Calculated properties

| Crystal | Case | Method | Remark | R(Ga-O) in the transition-state geometry, new bond [angstrom] | R(H-O) in the transition-state geometry, new bond [angstrom] | R(H-Cl) in the transition-state geometry, new bond [angstrom] | Transition-state interatomic distance of the O–H bond broken in the reaction, smaller of two values [angstrom] | TS bond length of the longer of the two O–H bonds that are cleaved [angstrom] | TS bond length of the Ga–Cl bond that is cleaved [angstrom] |
|---|---|---|---|---|---|---|---|---|---|
| hydroxylated wurtzite ZnO(0001) with 5.6 bridging OH/nm² | reaction O-GaCl2* + H2O → O-GaCl(OH)* + HCl (co-reactant's ligand exchange; following O-H* + GaCl3 → O-GaCl2* + HCl; the grafted Ga is bonded to one O and one OH of the surface), A = 1.08 nm² per surface cell | r²SCAN+rVV10 | the polar slab has an unscreened field; the reference surface relaxed to a lower form; the saddle covers only part of the step | 2.48 | 1.08 | 2.75 | 0.96 | 1.37 | 2.17 |